Formula, Symmetry, Case, Method, Result
tetragonal Ti4AuIn3 intermetallic, "P4/mmm, no. 123", "Sn_In defect (site 2 of 2), 1 in every 12 substituted", TM, average DOS within approximately ±0.4 eV of the Fermi level 0.924 states/eV per atom
monoclinic Ca3Zn2Ga9 intermetallic, "C2/m, no. 12", "Ba_Ca defect (12-fold site), 1 in every 6 substituted", optB88-vdW, average DOS within approximately ±0.4 eV of the Fermi level 0.348 states/eV per atom
tetragonal CrPd6Sn intermetallic, "P4/mmm, no. 123", -, LDA, average DOS within approximately ±0.4 eV of the Fermi level 0.968 states/eV per atom; spin polarisation near the Fermi level 46.17 %; maximum spin magnetic moment on a single atom 2.819 Bohr magnetons
monoclinic Nb2PdS6 (niobium palladium sulfide), "C2/m, no. 12", -, HSE06+D3(BJ), average DOS within approximately ±0.4 eV of the Fermi level 0.082 states/eV per atom
tetragonal Ta2MoZn intermetallic, "P4/mmm, no. 123", -, vdW-DF2, average DOS within approximately ±0.4 eV of the Fermi level 0.505 states/eV per atom
monoclinic Pt3Au2Cu4 intermetallic, "C2/m, no. 12", -, PBEsol, average DOS within approximately ±0.4 eV of the Fermi level 0.500 states/eV per atom
tetragonal PtAg8 intermetallic, "I4/mmm, no. 139", -, vdW-DF3-opt2, average DOS within approximately ±0.4 eV of the Fermi level 0.264 states/eV per atom
Y8BiTe4Se3, R-3m, "neutral Se interstitial, 32-atom cell", BEEF-vdW, average DOS within approximately ±0.4 eV of the Fermi level 0.446 states/eV per atom